Simulation summary

## AuPd4 (Immm)
EAM (force field) results
remark: without LO-TO splitting
maximum zone-center phonon frequency (no LO-TO splitting): 193 cm^-1

## ilmenite-type CaSnO3, +0.75% shear strain between [0001] and [1-100]
DFT (r2SCAN) results
theoretical min. direct gap: 4.048 eV

## WTa2VC3 (R3m)
PET-OMat-S (machine-learned potential) results
lowest optical-branch frequency at the BZ center (negative for an imaginary mode): 51.38 cm^-1

## Pb2STe (R3m)
TASK results
theoretical min. direct gap: 1.494 eV

## Cs4Mg2Cd2BiSb3 (Fmm2), at 1.5 GPa
DFT (r2SCAN) results
mean atomic volume: 35.0 Å3/atom

## Ge3SeSTe (C2/c)
SevenNet-0 (machine-learned potential) results
E_f: -0.14 eV/atom

## Hf3Ta4TiSi4 (Amm2), +2% biaxial strain in the (001) plane
hybrid DFT (HSE06) results
theoretical electronic band gap: 0.00 eV

## MgLu2B6 (P63/mmc)
DFT (PBEsol) results
theoretical electronic band gap: 0.00 eV